Formula	Space group	Case	Theory	Remark	Result
Fe11Si	Cmmm	spin-restricted	PBEsol	-	density 8.907 g/cm³; mean distance to the nearest neighbour 2.370 Å
V3Se	I-42m	[001] axis strained by +4.5%, remaining dimensions unchanged	HISS	-	calculated band gap 0.0 eV
Ti2MoRh	Pm-3m	-	vdW-DF-cx	doubtful: it includes the strain energy of another functional's geometry	energy relative to the Fm-3m order 1.337 meV/atom
Y5ScIr3Pd3	Imm2	-	MACE-MPA-0 (machine-learned potential)	-	shear modulus (Hill average) 34.69 GPa; Young's modulus (Hill average) 94.40 GPa; Poisson's ratio (Hill average) 0.361; longitudinal speed of sound in a polycrystal 4.111 km/s; transverse speed of sound in a polycrystal 1.919 km/s; elastic Debye temperature 235.6 K
Sr2ZrSnO6	Pmm2	-	evGW@r2SCAN	-	calculated band gap 6.4 eV
CoPd4In5	P4/mmm	-	PBEsol	-	formation energy -0.4 eV per atom
Fe3CoSi4	R3	-	MACE-MPA-0 (machine-learned potential)	-	volume 11 Å³ per atom
Ir4CuPd3	Fmm2	-	r2SCAN	-	volume 14 Å³ per atom